Within the study of doping limits (r2SCAN, against HSE06's band edges), orthorhombic ZnCdSeS [Pmn2_1] is found to have an E_pin(p-type) − E_VBM of -0.34 eV, an n-type dopability limit below the conduction-band minimum (CBM) of -0.47 eV and a max(n-type doping limit below CBM, p-type doping limit above VBM) of -0.34 eV.

Within the study of doping limits (r2SCAN+rVV10, against HSE06's band edges), CdZnSn2N4 [Pmn21] is found to have an E_pin(p-type) − E_VBM of 1.29 eV and an n-type dopability limit below the conduction-band minimum (CBM) of -1.61 eV.

Within the study of doping limits (r2SCAN+rVV10, against HSE06's band edges), RbSb [P21/c] is found to have an E_pin(p-type) − E_VBM of -0.56 eV.

Within the study of doping limits (r2SCAN, against HSE06's band edges), tetragonal GaIn3N4 [I-42m] is found to have an E_pin(p-type) − E_VBM of 0.15 eV and an n-type dopability limit below the conduction-band minimum (CBM) of -2.63 eV.

Within the study of doping limits (r2SCAN, against HSE06's band edges), orthorhombic AlBeTlO4 [Pnma] is found to have an E_pin(p-type) − E_VBM of 0.96 eV and an n-type dopability limit below the conduction-band minimum (CBM) of -0.19 eV.

monoclinic CuPSe2 [P2_1/c] was studied in the study of doping limits (r2SCAN+rVV10, against HSE06's band edges), where its E_pin(p-type) − E_VBM equals -1.18 eV and its n-type dopability limit below the conduction-band minimum (CBM) equals 0.38 eV.

Within the study of doping limits (r2SCAN, against HSE06's band edges), orthorhombic AlIn3O6 [Pna2_1] is found to have an E_pin(p-type) − E_VBM of 1.56 eV and an n-type dopability limit below the conduction-band minimum (CBM) of -1.27 eV.

Within the study of doping limits (r2SCAN, against HSE06's band edges), orthorhombic CuKO [Cmcm] is found to have an E_pin(p-type) − E_VBM of -0.71 eV and an n-type dopability limit below the conduction-band minimum (CBM) of 0.32 eV.

chalcopyrite CuBSe2 [I-42d] was studied in the study of doping limits (r2SCAN+rVV10, against HSE06's band edges), where its E_pin(p-type) − E_VBM equals -1.02 eV and its n-type dopability limit below the conduction-band minimum (CBM) equals 1.83 eV.

Within the study of doping limits (r2SCAN, against HSE06's band edges), tetragonal MgCuLiGeS4 [I-4] is found to have an E_pin(p-type) − E_VBM of 0.74 eV, an n-type dopability limit below the conduction-band minimum (CBM) of 1.23 eV and a lower of the n-type and p-type doping limits of 0.74 eV.

triclinic Sn2ZnSe5 [P-1] was studied in the study of doping limits (r2SCAN+rVV10, against HSE06's band edges), where its E_pin(p-type) − E_VBM equals 0.42 eV and its n-type dopability limit below the conduction-band minimum (CBM) equals -0.24 eV.

Within the study of doping limits (r2SCAN+rVV10, against HSE06's band edges), monoclinic gallium sesquiselenide is found to have an E_pin(p-type) − E_VBM of -0.08 eV, an n-type dopability limit below the conduction-band minimum (CBM) of 0.08 eV and a lower of the n-type and p-type doping limits of -0.08 eV.